Simulation summary

Formula  Symmetry  System  Theory  Remark  ħω_p of the lowest plasmon (most conductive polarisation or polarisation average) [eV]
K$_2$BaCu$_3$As$_3$  R$\bar{3}$c, no. 167  -  r2SCAN+rVV10, for the best-conducting or the mean polarisation  above a zero of ε1 at 2.25 eV that is too damped to count  11.79
PtZnSb  F-43m  -  r2SCAN, for the best-conducting or the mean polarisation  -  14.90
SrPd$_2$Si$_2$  I4/mmm, no. 139  wavelength: 800, thickness: 10  PBEsol, for the best-conducting or the mean polarisation  above a zero of ε1 at 2.58 eV that is too damped to count  13.99
MgCuGe  F$\bar{4}$3m, no. 216  -  r2SCAN, for the best-conducting or the mean polarisation  -  2.28
Ca$_2$NiIrN$_2$  P4$_2$/mnm, no. 136  -  r2SCAN+rVV10, for the best-conducting or the mean polarisation  -  12.41
Y$_2$MgTe$_2$  P4/nmm, no. 129  wavelength: 633, thickness: 10  PBEsol, for the best-conducting or the mean polarisation  -  15.38
LuNi  Pnma, no. 62  -  r2SCAN, for the best-conducting or the mean polarisation  -  14.33
AcSbTe  I4/mmm  -  r2SCAN, for the best-conducting or the mean polarisation  above a zero of ε1 at 2.11 eV that is too damped to count  12.87
Zr$_2$CHF  P3m1, no. 156  -  r2SCAN+rVV10, for the best-conducting or the mean polarisation  -  8.34
LiAuGe  F-43m  -  r2SCAN, for the best-conducting or the mean polarisation  above a zero of ε1 at 3.58 eV that is too damped to count  8.77
BaN$_2$  P3$_1$21, no. 152  wavelength: 633, thickness: 10  r2SCAN, for the best-conducting or the mean polarisation  -  2.52
half-Heusler MgCuSb  F-43m  wavelength: 250, thickness: 10  PBEsol, for the best-conducting or the mean polarisation  above a zero of ε1 at 0.71 eV that is too damped to count  14.44
BaHg  Pm$\bar{3}$m, no. 221  -  r2SCAN+rVV10, for the best-conducting or the mean polarisation  -  3.73
KPt$_2$Sn$_2$  P4/nmm, no. 129  -  r2SCAN+rVV10, for the best-conducting or the mean polarisation  above a zero of ε1 at 4.51 eV that is too damped to count  11.93
ordered Na$_{0.5}$Li$_{1.5}$Pt  P$\bar{6}$m2, no. 187  -  r2SCAN+rVV10, for the best-conducting or the mean polarisation  -  7.49
CaAu$_2$  I4/mmm, no. 139  wavelength: 633, thickness: 10  PBEsol, for the best-conducting or the mean polarisation  -  2.78
CaMg$_5$Pd$_2$  Amm2, no. 38  wavelength: 532, thickness: 10  PBEsol, for the best-conducting or the mean polarisation  -  9.46
Li$_3$Ge  P6$_3$/mmc, no. 194  -  r2SCAN, for the best-conducting or the mean polarisation  above a zero of ε1 at 2.19 eV that is too damped to count  4.50
LiHg$_3$  P6$_3$/mmc, no. 194  -  r2SCAN, for the best-conducting or the mean polarisation  -  8.13
NiBe  Pm-3m  wavelength: 555, thickness: 10  PBEsol, for the best-conducting or the mean polarisation  above a zero of ε1 at 3.97 eV that is too damped to count  18.74
BaSnGeH  P4/nmm  -  r2SCAN+rVV10, for the best-conducting or the mean polarisation  -  11.42
Zr$_2$Se$_2$S  C2/m, no. 12  -  r2SCAN, for the best-conducting or the mean polarisation  -  19.75
Ca$_2$ZnAl$_3$  R$\bar{3}$m, no. 166  -  r2SCAN, for the best-conducting or the mean polarisation  -  13.03
CaBC$_5$  Amm2, no. 38  -  r2SCAN, for the best-conducting or the mean polarisation  -  2.41